Simulation summary

HSE06 with 40% exact exchange gives cubic CsYbBr$_{3}$ in Pm$\bar{3}$m (share: 40) a band gap by HSE06 with 40% exact exchange of 4.55 eV.